r2SCAN meta-GGA run on Σ5 (210)[001] symmetric tilt grain boundary in bcc Ta (remark: not checked against measurements) finished: work of cleaving the perfect crystal on the boundary's planes = 5.47 J/m²